Computed values

We ran r²SCAN on Nd2O2Te [I4/mmm] and found that its G-modulus is 38.6 GPa, its elastic modulus is 99.5 GPa, its Poisson's ratio (μ) is 0.29, its theoretical density is 6.97 g/cm³, its K is 77.2 GPa and its universal anisotropic index is 1.2.